Computed values

[HSE06-D3(BJ)//r²SCAN+rVV10] (NH2 + H)/Si(100)-(2×1) (one pair on each dimer, every NH2 on the same side of the row), etch step (*Si)2(*SiH)Si(NH2) + HCl(g) → (*Si)2(*SiH)SiCl + NH3(g) (HCl replacing NH2), 1.18 nm² cell (remark: its k-points omit Γ, so the gap may be too wide; the saddle covers only a later part of the step): calculated gap of the thin slab with its surface states (at the transition state) = 2.01 eV
[HSE06-D3(BJ)//r²SCAN+rVV10] α-cristobalite SiO2(101) with 4.9 Si-H per nm², etch step (*O)3SiH + HF(g) + NH3(g) → (*O)2SiHF + *OH + NH3(g) (HF breaking the Si-O back bond, with NH3 as the proton's relay), 1.63 nm² cell: calculated gap of the thin slab with its surface states (before the step) = 8.44 eV, highest occupied level of the slab (before the step, relative to vacuum) = -8.95 eV, lowest unoccupied level of the slab (before the step, relative to vacuum) = -0.51 eV, calculated gap of the thin slab with its surface states (after the step, with any gaseous product gone) = 8.08 eV, highest occupied level of the slab (after the step, with any gaseous product gone, relative to vacuum) = -8.73 eV, lowest unoccupied level of the slab (after the step, with any gaseous product gone, relative to vacuum) = -0.65 eV
[HSE06-D3(BJ)//r²SCAN+rVV10] β-Si3N4(0001) slab capped with 6.0 NH2/nm² and 6.0 NH/nm², etch step (*N)2(*NH)SiF + H2O(g) → (*N)2SiF(OH)···*NH2 (H2O adding across the Si-N back bond (to *NH); biaxially strained by +2%), 1.56 nm² cell: calculated gap of the thin slab with its surface states (before the step) = 4.37 eV, highest occupied level of the slab (before the step, relative to vacuum) = -5.10 eV, lowest unoccupied level of the slab (before the step, relative to vacuum) = -0.74 eV, calculated gap of the thin slab with its surface states (at the transition state) = 4.41 eV, calculated gap of the thin slab with its surface states (with the products adsorbed) = 4.27 eV